ordered Mg₀.₅Zn₀.₅Se (P4̄m2), 4 + 4 superlattice; HSE06 hybrid DFT; calculated electronic band gap: 2.80 eV
S₂Se₂Sn₇Te₃ (R3̄m); r2SCAN meta-GGA; ΔH_f: -0.33 eV/atom